First-principles data

CuYCaI6 in P312, #149, (10-10) slab | r2SCAN+rVV10 (remark: perhaps lowered by a distortion) | surface energy: 0.2 J/m2
ThYN2 in I4_1/amd, #141, (1 0 0) slab | r²SCAN | surface energy: 1.2 J/m2
NiSrSi3 in I4mm, #107, (1 0 1) slab, NM calculation | r²SCAN | surface energy: 1.1 J/m2
Rh7Ca3Li2 in R-3m, #166, (01-12) slab | r²SCAN | surface energy: 1.4 J/m2
L10 AuAg in P4/mmm, #123, (0 0 1) slab | r²SCAN | surface energy: 1.1 J/m2
PdLi2O3 in C2/m, #12, (1 1 1) slab | r²SCAN (remark: may be polar) | surface energy: 1.5 J/m2
CaAlSiH in P3m1, (11-20) surface | r2SCAN+rVV10 | surface energy: 1.1 J/m2
Au3La2BaSi3 in P-6m2, #187, (0001) slab, alternate slab termination | PBE | surface energy: 0.9 J/m2
NiAcGe2 in Pmmn, #59, (1 1 2) slab, NM calculation | r²SCAN | surface energy: 1.0 J/m2
IrB in P63/mmc, (10-12) surface | PBE | surface energy: 1.9 J/m2
Re2SrP2 in I4/mmm, #139, (0 0 1) slab, alternate slab termination | r²SCAN | surface energy: 1.0 J/m2
TiYO2N in Cc, #9, (1 1 0) slab | r²SCAN | surface energy: 1.7 J/m2
Ni2Zr3 in Cmmm, #65, (1 1 1) slab, NM calculation | r²SCAN | surface energy: 1.7 J/m2
CuBa2Si in Pmmn, #59, (1 0 3) slab | r²SCAN | surface energy: 0.6 J/m2
GaPrSi in I4_1md, #109, (1 1 2) slab | r²SCAN | surface energy: 1.0 J/m2
Be12W in I4/mmm, #139, (1 0 0) slab | r²SCAN | surface energy: 2.5 J/m2